Computed values

monoclinic AuSe3TlZr in P2_1/m | r²SCAN+rVV10 | calculated Eg^dir (with SOC): 0.80 eV
orthorhombic Ca3GaP in Pnma | r²SCAN+rVV10 | unscreened plasma energy of the conduction electrons: 2.72 eV | minimum unscreened ħω_p over polarizations: 0.59 eV | lowest plasmon excitation energy: 1.40 eV | optical transparency window width ΔE above the plasmon: 0.00 eV | total solar absorptance of an opaque surface: 56 % | visible transmittance T_vis at a film thickness of 10 nm: 48 %
tetragonal Br8In2RbTl in I-4 | r²SCAN+rVV10 shifted to the HSE06 gap | refractive index in the long-wavelength limit: 1.88 | electronic part of the relative permittivity (εel): 3.52 | refractive index at a wavelength of 589 nm: 1.93 | birefringence Δn at long wavelengths: 0.013 | birefringence at 589 nm: 0.014 | Abbe number (νd): 21
orthorhombic NbRuTa4 in Cmmm | DFT-r2SCAN | N(EF): 0.66 per eV per atom
orthorhombic Al6Cu6Sc in Immm | DFT-r2SCAN | real permittivity ε′ at 633 nm: -3.2 | imaginary relative permittivity (2nk) at 633 nm: 21
monoclinic CsHMnO10P3 in C2 | r²SCAN+U | mean Bader atomic volume of cesium: 38.4 Å3 | mean Bader atomic volume of manganese: 7.8 Å3 | mean Bader atomic volume of hydrogen: 1.1 Å3 | mean Bader atomic volume of phosphorus: 2.9 Å3 | mean Bader atomic volume of oxygen: 16.8 Å3
Hf4FeCo2 in R-3m | DFT-r2SCAN | Hf 5d projected DOS at the Fermi level (states/eV per Hf atom): 0.56 | Fe 3d projected DOS at the Fermi level (states/eV per Fe atom): 0.37 | Co 3d projected DOS at the Fermi level (states/eV per Co atom): 0.39
tetragonal PtTa2Ti in P4_2/mmc | DFT-r2SCAN | unscreened plasma energy of the conduction electrons: 3.46 eV | minimum unscreened ħω_p over polarizations: 3.20 eV | lowest plasmon excitation energy: 16.37 eV | Q_LSP (−ε′/ε″) at 633 nm: 0.17 | total solar absorptance of an opaque surface: 35 % | visible transmittance T_vis at a film thickness of 10 nm: 12 %
orthorhombic AgC4Zr6 in Cmcm | DFT-r2SCAN | interband contribution to ε2 at 3 eV: 12 | interband contribution to ε2 at 5 eV: 9.0
triclinic C11H14Cl2N2Sn in P-1, Mössbauer hyperfine parameters of 119Sn | r²SCAN+rVV10 | Sn isomer shift relative to CaSnO3 or SnO2: 1.41 mm/s | quadrupolar splitting for Sn: 4.10 mm/s | Vzz(Sn): -49.4 ×10²¹ V/m² | quadrupole asymmetry parameter for tin: 0.07
Sc3BiSb2 in Immm | DFT-HSE06 | calculated band gap with SOC: 0.00 eV
tetragonal Ag4La5Rh in P4/mmm | DFT-r2SCAN | La 5d electron count per atom (filled states): 2.2 | centre of gravity of the occupied La 5d states with respect to the Fermi energy: -1.86 eV | La 4f electron count per atom (filled states): 0.2 | centre of gravity of the occupied La 4f states with respect to the Fermi energy: -1.61 eV | Rh 4d electron count per atom (filled states): 8.4 | centre of gravity of the occupied Rh 4d states with respect to the Fermi energy: -2.27 eV
monoclinic Au2Cu2In in C2/m | DFT-r2SCAN | reflectance at a wavelength of 450 nm: 59 % | reflectance at a wavelength of 550 nm: 61 % | reflectance at a wavelength of 633 nm: 72 % | reflectance at a wavelength of 650 nm: 74 %
monoclinic Cl6MgMnNa in C2/c | r²SCAN+U | total magnetic moment per atom: 0.44 μB/atom
tetragonal LaRhSc2 in P4/mmm | DFT-r2SCAN | hyperbolic spectral bandwidth Δ(ħω): 0.00 eV | absorptive part ε2 of the interband dielectric function averaged from 800 to 2500 nm: 40
rhombohedral Am6HfO12 in R-3 | DFT-r2SCAN | formation enthalpy: -3.33 eV atom⁻¹